Hg5Se4S (R3m) was studied in r²SCAN+rVV10, where its Fermi-level DOS projected onto Hg 5d orbitals (per eV per Hg atom) equals 0.002, its Fermi-level DOS projected onto Se 4p orbitals (per eV per Se atom) equals 0.016 and its Fermi-level DOS projected onto S 3p orbitals (per eV per S atom) equals 0.005.